Simulation summary

Crystal & Symmetry & System & Theory & Remark & Result \\
\hline
InGaAl2N4 & C2/m, monoclinic & neutral Ga on the In site, 32-atom supercell & GW (G₀W₀@HSE06) & - & calculated largest spacing between adjacent energy levels near the Fermi level 3.623 eV; calculated electronic gap between occupied and empty levels 3.623 eV \\
CoRh2Te4 & - & film with its surfaces parallel to the (001) planes, film thickness ~12 Å, plane indexed on the ordered lattice, Se replacing the outermost Te atoms & HISS & doubtful: this k-mesh is coarse for a metal & work function 5.25 eV \\
NbCo2Al3 & P4/mmm & (110) surface, 6.0 Å film & SevenNet-l3i5 (machine-learned potential) & - & surface energy γ 1.90 J m-2 \\
TaW3S5Se3 & P1 & - & optB88-vdW & - & density of states N(E) averaged over approximately EF ± 0.4 eV 0.272 states/eV per atom \\
ZrTaAu8 & Cmmm, orthorhombic & - & SCAN+rVV10 & - & volume per atom 17.4 Å³ per atom \\
NbNiSi2 & P4/nmm, tetragonal & (1 0 0) surface, 8.9 Å thick film & TM & doubtful: it includes the strain energy of another functional's geometry & surface energy γ 2.78 J m-2 \\
kesterite copper zinc tin selenide & I-4, tetragonal & Ni-on-Sn substitution, 1 out of 5 & r2SCAN & - & total magnetization of the cell 2 μ_B; highest spin moment of any atom 1.262 μ_B \\
Cu3Zn & I4/mmm, tetragonal & Cd-on-Zn substitution, 1 out of 9 & r²SCAN-L & - & density of states N(E) averaged over approximately EF ± 0.4 eV 0.283 states/eV per atom \\